First-principles data

Q: What does ωB97X-D3(BJ) give for gaseous TeO2F2⁺ (doublet, cation of: difluorodioxotellurium)?
A: The shortest Te–O bond length (central atom to ligand) is 1.742 Å, the maximum centre-to-ligand Te–O distance is 1.898 Å, the distance from central Te to ligand F is 1.808 Å, the F–Te–F valence angle is 97 degrees, the minimum F-Te-O angle is 100 degrees and the largest fluorine–tellurium–oxygen bond angle is 118 degrees.